Calculated properties

## Pt₅GaAs [P4/mmm, #123]
rVV10 results
density of states within about 0.2 eV of the Fermi level: 0.196 states/eV per atom

## PtLi₅ [C2/m, #12]
DFT (PBEsol) results
density of states within about 0.2 eV of the Fermi level: 0.393 states/eV per atom

## Sn₄GeSiC₂ [Pm, #6], +4.5% uniaxial strain along [100]
DFT (PBEsol) results
density of states within about 0.2 eV of the Fermi level: 0.288 states/eV per atom
energy relative to the unstrained cell: 15.64 meV/atom
uniaxial stress, positive in tension: 4.843 GPa

## InBi [P4/mmm, #123], at 2 GPa
HSE06 hybrid DFT results
density of states within about 0.2 eV of the Fermi level: 0.484 states/eV per atom

## CaPtAs₂ [Cmcm, #63], on the lattice of BaPtAs2
DFT (PBEsol) results
density of states within about 0.2 eV of the Fermi level: 0.388 states/eV per atom

## NiRhAl₂ [Fm3̄m, #225]
DFT-LDA results
density of states within about 0.2 eV of the Fermi level: 0.570 states/eV per atom
mean Fermi velocity: 5.139 10⁵ m/s

## Ru2CoAl4 [P4/mmm]
r2SCAN-L results
density of states within about 0.2 eV of the Fermi level: 0.277 states/eV per atom

## Ca₂Ti₂O₅ [P4/mmm, #123]
PBEsol+SOC results
density of states within about 0.2 eV of the Fermi level: 0.360 states/eV per atom

## Hf₃SSe₂Te₃ [P3m1, #156], +1.6% biaxial strain in the (0001) plane
rev-vdW-DF2 results
density of states within about 0.2 eV of the Fermi level: 0.219 states/eV per atom
energy relative to the unstrained cell: 4.029 meV/atom
mean in-plane stress, positive in tension: 1.515 GPa

## TiNb₂TaSi₄ [Pmm2, #25]
BEEF-vdW results
remark: doubtful
density of states within about 0.2 eV of the Fermi level: 0.434 states/eV per atom

## HfZrPtTe₆ [P3m1, #156]
DFT-LDA results
density of states within about 0.2 eV of the Fermi level: 0.302 states/eV per atom

## NbCoCu₄ [F4̄3m, #216], +3% biaxial strain in the (001) plane, other dimensions held
r2SCAN+rVV10 results
remark: doubtful: the average over energy may be far from the value at the Fermi level itself, and can even change the other way
density of states within about 0.2 eV of the Fermi level: 0.384 states/eV per atom

## PtNb₂Se₆ [C2/m, #12], -0.8% biaxial strain in the (010) plane
r2SCAN+D3(BJ) results
density of states within about 0.2 eV of the Fermi level: 0.173 states/eV per atom
energy relative to the unstrained cell: 1.145 meV/atom
mean in-plane stress, positive in tension: -0.926 GPa

## PtPd₂Al [Fmmm, #69], -1% uniaxial strain along [100]
r2SCAN-L results
density of states within about 0.2 eV of the Fermi level: 0.580 states/eV per atom

## Co₈NiAg [P3m1, #156]
rMS-RPBEl results
density of states within about 0.2 eV of the Fermi level: 0.670 states/eV per atom
spin polarisation near the Fermi level: -57.76 %
largest spin moment on one atom: 1.805 μB

## Hf₆CoS₂ [P6̄2m, #189]
WC results
density of states within about 0.2 eV of the Fermi level: 0.556 states/eV per atom

## Ni₇Pb [Fm3̄m, #225]
GAM results
density of states within about 0.2 eV of the Fermi level: 1.455 states/eV per atom
spin polarisation near the Fermi level: -71.74 %
largest spin moment on one atom: 0.739 μB

## RhCu₆Pt [P6̄m2, #187]
rVV10 results
density of states within about 0.2 eV of the Fermi level: 0.574 states/eV per atom

## Ag₅Li₃ [P4/mmm, #123], -0.5% biaxial strain in the (110) plane
optB88-vdW results
density of states within about 0.2 eV of the Fermi level: 0.352 states/eV per atom

## UHg₂ [P6/mmm, #191], +3.6% biaxial strain in the (0001) plane, other dimensions held
DFT (PBEsol) results
density of states within about 0.2 eV of the Fermi level: 1.446 states/eV per atom
mean Fermi velocity: 2.002 10⁵ m/s
spin polarisation near the Fermi level: 63.01 %
largest spin moment on one atom: 2.683 μB
energy relative to the unstrained cell: 36.67 meV/atom
mean in-plane stress, positive in tension: 6.728 GPa

## Nb₇Ru [Im3̄m, #229], +4.5% uniaxial strain along [001], other dimensions held
HISS results
density of states within about 0.2 eV of the Fermi level: 0.948 states/eV per atom
energy relative to the unstrained cell: 30.16 meV/atom
uniaxial stress, positive in tension: 12.69 GPa

## ZrTaGa4 [P6/mmm]
rev-vdW-DF2 results
density of states within about 0.2 eV of the Fermi level: 0.805 states/eV per atom

## Tl₂SbBi [P4̄m2, #115]
r2SCAN meta-GGA results
density of states within about 0.2 eV of the Fermi level: 0.161 states/eV per atom
mean Fermi velocity: 5.195 10⁵ m/s
shear modulus (Hill average): 12.66 GPa
Young's modulus (Hill average): 33.74 GPa
elastic constant C11: 53.09 GPa
elastic constant C12: 19.23 GPa

## TiBiO₃ [Pm3̄m, #221]
r2SCAN meta-GGA results
density of states within about 0.2 eV of the Fermi level: 0.473 states/eV per atom